- (001)-oriented polar orthorhombic Hf0.5Zr0.5O2 (space group Pca2_1) between short-circuited titanium-terminated TiN(111) electrodes, 8 cation planes thick, ordered alloy, rock-salt TiN strained to fit the film, abrupt single-domain model, polarization counted from cubic fluorite, with 1/6 O removed for each outermost cation at its top interface: PBEsol on r²SCAN+rVV10 geometries (remark: not checked against measurements; a band edge is near the Fermi level in r2SCAN+rVV10, so carriers may spill into the film; electrons in the film probably pin an interface's barrier; such voltages were far off in lab checks, mostly with the wrong sign) V_built-in (top-electrode minus bottom-electrode electron barrier, zero electric displacement) 0.02 V